Simulation summary

- Si₂N₂O (amorphous), reaction Si-N + CH3OH → Si-OCH3 + H-N of one molecule with one Si-N bond, product structure, from one representative bond of length 1.72 Å between the attacked Si (bound to 4 N) and the departing N (bound to 3 Si, at 118° and 128° to the bond): r²SCAN+rVV10 (remark: a learned potential made the glass; other bonds change too; the attacked bond doesn't fully break) Bader charge on the attacked Si atom 3.11 e, Bader charge on the leaving N atom -2.04 e, Bader charge of the oxygen from the molecule -1.46 e, net atomic charge of the transferred H from Bader analysis 0.48 e
- In-Ga-Zn oxide (amorphous, 3:1:1 metal atomic ratio), H atom (neighbours In at 1.86 Å (which has 5 O), Ga at 2.04 Å (4 O), In at 2.11 Å (6 O); nearest O at 2.35 and 2.38 Å) at an O vacancy with one H 2.8 Å away (charge -1; as H on metal; the missing O was bonded to 3 In; the metals nearest to the vacant site are In at 1.6 Å, In at 1.8 Å, In at 2.3 Å, In at 3.2 Å and Ga at 3.6 Å): HSE06 on r²SCAN geometries (remark: such values missed their lab check, which had only other elements; a learned potential made the glass; it may ionize in a larger cell; metals trap two of the electrons, and in HSE06 such forms are almost never as stable as charge +1; the sign means little, as η is near 1) ²H quadrupole coupling constant C_Q -0.028 MHz, EFG asymmetry parameter η 0.98
- clean (101) surface of anatase TiO₂, band of the Mo-O stretch of O bonded to Mo and two Ti (one mode per cell) at the reacting site after the step MoO2Cl2 → MoO2Cl* + Cl*, cell area 1.2 nm²: GGA-PBEsol (remark: not checked against measurements; the product may have lower forms; rough, from few k-points) infrared band strength per cell, summed over the two in-plane axes 520 km/mol
- SiC (space group P6₃mc, #186), molybdenum on the silicon sublattice at the Si core of a basal 30° Shockley partial, 4H polytype, Burgers vector 1/3⟨1-100⟩, line along ⟨11-20⟩, glide plane (0001), core structure: glide set, with its core atoms paired along the line, one defect per 12.3 Å of line: HSE06 on r²SCAN geometries (remark: the same calculation in r2SCAN missed its lab check in Si) Eb to the dislocation (Eb > 0 attractive), EF − E_VBM = 0.72 eV 0.79 eV, Eb to the dislocation (Eb > 0 attractive), EF − E_VBM = 2.96 eV 0.97 eV
- isolated Mn(ads) on biaxially strained Ag(111) (ε = −1.5%, compressive): r²SCAN+rVV10 nearest-neighbour distance to Ag at the saddle point for the most facile hop 2.61 Å, vertical distance above the clean surface's outermost atom at the saddle of the minimum-barrier hop 2.05 Å, q_Bader at the saddle point of the easiest hop 0.56 e, adatom spin moment magnitude (Hirshfeld) at the lowest-barrier hopping saddle point 5.07 μ_B
- clean 2×1-reconstructed Si(001) surface, band of the bend of SiH bonded to C and two Si (mixed with the C-Si stretch of SiH2 bonded to C and Si; skeletal bend at C bonded to four Si; the highest in wavenumber of 3 such; one mode per cell) at the reacting site after the step Si2H6(g) → Si2H5* + H* (at the two atoms of one dimer (bare Si and bare C)), cell area 2.4 nm²: GGA-PBEsol (remark: the product may have lower forms) harmonic vibrational frequency 786 1/cm
- HfO₂ (space group Pca2₁, #29), carbon-zirconium pair (C(O)–Zr(Hf)), q = -2, 4-coordinate O site, point group C1: r²SCAN average C–Hf bond length over 3 bonds to the defect C 2.115 Å, total spin magnetic moment 0 μ_B
- AlN, layered hexagonal, buckling suppressed by constraint, Zr dopant on 6.25% and compensating V_cation on 2.08% of cation sites, film constrained in plane to the (0001) net of the wurtzite phase, equibiaxial strain +3%, alloy modeled by one Al₄₄Zr₃N₄₈ SQS: HSE06 on r²SCAN+rVV10 geometries (remark: not checked against measurements) ΔEv (Ev minus that of the wurtzite film, anion-referenced) 0.17 eV, conduction band minimum relative to that of the wurtzite film, aligned at the anions 0.14 eV
- α-cristobalite SiO2(101) with 4.9 single silanols per nm², band of the Si-O stretch of OH bonded to Si (mixed with the bend of OH bonded to Si; motion of the slab's own bonds; 5 modes per cell) at the reacting site before the step O-H* + Hf(OEt)4 → O-Hf(OEt)3* + EtOH, 1.6 nm² cell: GGA-PBEsol average interatomic distance in the bonds that stretch 1.641 Å
- gas-phase ion-pair formation e⁻ + YCp2(SH) → YCp(SH)⁺ + Cp⁻ + e⁻: PBE0-D3(BJ)//ωB97X-D3(BJ) (remark: not checked against measurements) thermochemical reaction threshold ΔE(0 K) 8.23 eV
- amorphous gallium-zinc oxide (1:5 Ga:Zn), O atom (bonded to 3 Ga; 2.67 Å from the defect) at interstitial H (charge -1; as H on metal; nearest metals Zn at 1.6 Å, Ga at 1.7 Å, Ga at 3.1 Å, Zn at 3.2 Å and Zn at 3.4 Å): HSE06 on r²SCAN geometries (remark: such values missed their lab check; a learned potential made the glass; usually not the lowest form at this charge) ¹⁷O QCC (C_Q) 5.12 MHz
- Pca2₁ ZrO₂ with 12.5% Gd on cation sites, compensated by vacancies on 3.12% of O sites, (001) film under +2% biaxial strain, one quasirandom Zr₂₈Gd₄O₆₂ supercell, lowest of the unconstrained polarization-reversal paths found, 32 f.u. reversed: r²SCAN+rVV10 (remark: a more distorted form of the stress-free polar phase is lower; 4f levels left out) average volume per cation in the transition-state structure 35.81 Å3, theoretical electronic band gap (at the transition state) 3.84 eV
- amorphous InGaZnO4 of low density (5.24 g/cm³), O atom (of those within 4 Å) whose 1s level changes most at an O vacancy (charge +2): r²SCAN ΔSCF (remark: not checked against measurements; a learned potential made the glass; some sites aren't minima in HSE06; most sites include a lasting rearrangement of the glass) 1-standard-deviation spread of the O 1s XPS chemical shift over 35 sites 0.54 eV
- reaction Ir(MeCp)(cod)* → Ir(MeCp)* + cod* on Ir(111) precovered with 0.6 (MeCp) per nm², 1.61 nm² cell, cod: 1,5-cyclooctadiene: rev-vdW-DF2 (remark: this method missed its lab check on clean surfaces' barriers; DFT didn't follow the whole path) Ea from the adsorbed reactant 1.87 eV, ETS relative to the gas-phase reactant 0.71 eV
- reaction Ru(EtCp)2(g) + Al(C2H5)3(g) → RuAl(s) + 7/2 CH3CCH(g) + 19/4 C2H4(g): optB88-vdW//rev-vdW-DF2 (remark: this method missed its lab check, putting depositions too far uphill) reaction energy (electronic) 8.08 eV, Gibbs free energy change at 200 °C for gaseous reactants and products each at 1 bar 2.55 eV, Gibbs free energy change at 300 °C for gaseous reactants and products each at 1 bar 1.52 eV, Gibbs free energy change at 400 °C for gaseous reactants and products each at 1 bar 0.49 eV
- α-Al₂O₃ (space group R3̄c, #167), carbon-silicon pair (C(O)–Si(Al)), charge 0, spin 1/2, about C1 symmetry, nucleus: Al with 5 O at 1.88 to 2.02 Å and 1 C at 1.92 Å, 1.92 Å from the atom with the most spin: r²SCAN on HSE06 geometries (remark: the isotropic part lacks core polarization) ²⁷Al Fermi contact coupling A_iso -23.1 MHz, b(²⁷Al) = (A∥ − A_iso)/2 2.58 MHz
- zinc-blende GaAs (space group F-43m), Zn migration by the vacancy mechanism, path: the lowest for long-range travel, on Ga's site, paired with a vacancy of Ga, charge -4: HSE (remark: the pair may not be bound) diffusion barrier 2.04 eV
- gas-phase reaction between InF₃ and SiHCl yielding the insertion product In(SiHClF)F₂: r²SCAN-D4//ωB97X-D3(BJ) ΔH_rxn at 298 K -343.5 kJ/mol
- wurtzite AlN, magnesium-hydrogen pair (Mg(Al)–Hᵢ), charge -1, spin 1/2, about Cs symmetry, nucleus: N with 3 Al at 1.84 to 1.87 Å, 1 Mg at 2.04 Å and 1 H at 2.07 Å, 2.07 Å from the atom with the most spin, mean of 2 alike: r²SCAN on HSE06 geometries (remark: this charge is never the stable one) ¹⁴N quadrupole coupling constant e²qQ/h -0.70 MHz, ∫(ρ↑ − ρ↓) dV over the atom's Voronoi cell 0.096 electrons
- amorphous In-Ga oxide (In:Ga = 1:5), Ga atom (neighbours O at 1.82, 1.87 and 1.87 Å; H at 1.53 Å; nearest metal Ga at 3.13 Å; 1.53 Å from the defect) at interstitial H (charge -1; as H on metal; nearest metals Ga at 1.5 Å, In at 2.2 Å, Ga at 2.7 Å, Ga at 3.1 Å and Ga at 3.2 Å): r²SCAN (remark: such values missed their lab check; a learned potential made the glass; usually not the lowest form at this charge; the sign means little, as η is near 1) ⁷¹Ga QCC (C_Q) -20.3 MHz, EFG asymmetry parameter η 0.93
- Si monovacancy near the interface between SiO₂ and Si(111), Si side of interface 2, 1.5 Å in, site bound to 4 Si: r²SCAN (remark: one site in one model; one charge is only metastable; a nearby site is lower; a lower state of another sort isn't counted; includes a wider rearrangement of the stack; the carrier is trapped on other atoms nearby; the same calculation in HSE06 missed its lab check) -1/-2 trap level above the silicon valence band edge 1.41 eV
- amorphous gallium-zinc oxide (5:1 Ga:Zn), O atom (bonded to 3 Ga and 1 Zn; 2.83 Å from the defect) at an O vacancy with one H 2.1 Å away (charge -1; as H on metal; the missing O was bonded to 3 Ga; the metals nearest to the vacant site are Ga at 1.5 Å, Ga at 1.7 Å, Ga at 2.5 Å, Ga at 3.5 Å and Zn at 3.5 Å): r²SCAN (remark: not checked against measurements; a learned potential made the glass; metals trap two of the electrons; without the cell's charged background, about 0.2 eV higher per unit of positive charge; with the core hole its sign may differ) initial-state contribution to the O 1s binding energy shift from the average over O atoms in the defect-free film 0.02 eV, O 1s binding energy shift in the initial-state approximation, relative to the same atom without the defect -0.27 eV
- a-Si₃N₄ with 4.3 F/nm² and 4.3 NH/nm², O atom (in O2; bonded to O, and to Si of the surface) of reacted O2 (split into O (on N) and O (on Si)), coverage 0.86 × 10¹⁴ cm⁻²: r²SCAN+rVV10 (remark: one small patch, and a learned potential made the glass; the surface is metastable, as it has a lower form; other products may be lower) length of the O–O bond 1.59 Å, interatomic distance of the O-Si bond (adsorbate to substrate) 1.65 Å, height above the topmost non-hydrogen atom of the adsorbate-free surface -0.5 Å
- clean Cu(100) surface, C atom (bonded to 2 C and N, and to Cu of the surface) of intact adsorbed aniline, coverage 0.99 × 10¹⁴ cm⁻²: r²SCAN on r²SCAN+rVV10 geometries ground-state q_Bader(C) 0.32 e, atoms-in-molecules (AIM) charge on C with the core vacancy present and its charge counted -0.87 e, extra electrons in the adsorbate's Bader volumes with the core hole relative to the ground state (overestimate of charge transfer) 0.90
- amorphous In-Ga oxide (In:Ga = 2:1), nearest metal to an H on metal at an O vacancy holding one H (charge +1): HSE06 ΔSCF on r²SCAN geometries (remark: not checked against measurements; a learned potential made the glass; without the cell's charged background, about 0.2 eV higher per unit of positive charge; some sites aren't minima in HSE06; some sites include a lasting rearrangement of the glass) mean Ga 2p core-level binding-energy shift over 14 Ga sites (relative to the Ga mean in the defect-free film) 0.13 eV, min. ΔBE(Ga 2p) (14 Ga sites, vs. mean Ga BE of the defect-free film) -0.34 eV, XPS binding-energy shift of Ga 2p from the gallium average in the defect-free film (highest value among 14 sites where the probed atom is Ga) 0.54 eV, Ga 2p core-level binding energy shift relative to the Ga average in the defect-free film, averaged over the 7 sites bonded to 3 O and 1 H 0.23 eV, Ga 2p core-level binding energy shift relative to the Ga average in the defect-free film, averaged over the 6 sites bonded to 4 O and 1 H 0.09 eV
- Cu2O (space group Pn-3m), Ge migration by the interstitial mechanism, path: the lowest for long-range travel, charge +2: HSE (remark: a rival form or path lies close; not checked against measurements) migration volume (positive if pressure raises the barrier) -6.0 Å3, minimum ∂Em/∂ε_biax over orientations, (001) plane, tensile strain positive 11 meV/%, maximum ∂Em/∂ε_biax over orientations, (001) plane, tensile strain positive 16 meV/%, (∂Em/∂ε)_min over orientations, uniaxial stress along [110], tension positive -13 meV/%, maximum strain derivative of the migration barrier over orientations, uniaxial stress along [110] (tensile strain positive) 20 meV/%
- Sn substituting for Ni at the Σ9 (221)[1-10] symmetric tilt grain boundary in CsCl-type NiAl, one solute atom per 0.74 nm²: GGA-PBEsol (remark: not checked against measurements; the cut leaves faces that lie above the crystal's plain ones) change in ideal work of separation per segregant atom, Rice-Wang thermodynamic model, segregant at its most favourable site on either fracture surface (negative if embrittling) -2.80 eV
- gaseous HfCp2H2, name: bis(cyclopentadienyl)dihydridohafnium: binary-encounter-Bethe (BEB) theory on G0W0 levels//ωB97X-D3(BJ) (remark: not checked against measurements) ⟨σ_ion v⟩ for Maxwellian electrons at kT_e = 2 eV 1.3e-15 m³/s, ⟨σ_ion v⟩ for Maxwellian electrons at kT_e = 3 eV 8.9e-15 m³/s, ⟨σ_ion v⟩ for Maxwellian electrons at kT_e = 5 eV 5e-14 m³/s, ⟨σ_ion v⟩ for Maxwellian electrons at kT_e = 10 eV 2.3e-13 m³/s
- loss of one H atom from adsorbed CHCHCHCHCCH to the W(110) surface, leaving CHCCHCHCCH* and H*: RPBE//rev-vdW-DF2 Ea from the adsorbed reactant 0.54 eV
- fully strained Al₀.₂₅Ga₀.₇₅N on (0001) GaN, N atom (bonded to 3 Ga at 1.86 to 2.02 Å and 1 Al at 1.91 Å; 3.2 Å from the defect's centre; 1.7 Å into the Al0.25Ga0.75N from the interface at the N face (000-1) of GaN) at an N vacancy (charge +3; 1.6 Å into the Al0.25Ga0.75N from the interface at the N face (000-1) of GaN) in a stack: HSE (remark: one small model of the interface; the alloy is an ordered stand-in) ground-state intrinsic atomic orbital (IAO) charge on the nitrogen atom -0.89 e
- the aqueous cleavage of the Si-N bond of SiF3-NHSi(CH3)3 (a cluster model of SiCN) by F⁻, 3 further explicit waters, etchant at 1 mol/L, associative path: ωB97M-V/C-PCM//B3LYP-D4 (remark: this method missed its lab check) Gibbs energy of the third reaction intermediate (adduct) minus the summed Gibbs energies of the individual reactants at 25 °C -48.1 kJ/mol, G(TS4) − G(separated reactants) for Si-N cleavage at 25 °C -24.0 kJ/mol, Gibbs free energy of the product complex relative to the separated reactants at 25 °C -48.0 kJ/mol
- F_O-doped Zn₂SnO₄ (P₄₁₂₂) at 3.12% site fraction, 1.5×10²¹ F/cm³, dopants neutral and periodically repeated, neighbours 3 Zn and 1 Sn, cell held at the undoped r2SCAN lattice, Wyckoff site symmetry 1, SOC off: TASK on r²SCAN geometries (remark: the same calculation in HSE06 missed its lab check; another form is close in energy, and other methods may prefer it) electron optical mass parallel to c for the rigid-band host at equal carrier concentration 0.482 m0, conductivity effective mass perpendicular to c (pristine host, rigid-band model, same electron density) 0.489 m0